Simulation summary

Pt2SnS6 (P3m1)
functional: r2SCAN+rVV10
calculated direct band gap: 1.47 eV

CuZn$_2$GaSe$_4$ (#82)
functional: DFT-r2SCAN
calculated direct band gap: 0.91 eV